DFT results

formula; system; functional; remark; d(Br–H) [Å]; length of the Br-Al bond to the substrate [Å]; vertical position with respect to the top non-H surface atom prior to adsorption [Å]
clean AlN(10-10); Br atom (bonded to H, and to Al of the surface) of intact adsorbed HBr, θ = 1.08 nm⁻²; r²SCAN+rVV10; at best metastable, as a reacted form is lower; 1.44; 2.62; 2.2